First-principles data

Calculations on AgZnCaBa (space group Amm2) with DFT (PBEsol) yield a calculated electronic band gap of 0.0 eV.
Calculations on Ni2PtFe (space group P4/mmm) with DFT (PBEsol) yield a frequency of the lowest Γ-point optical mode (negative values denote imaginary frequencies) of 140.8 cm⁻¹.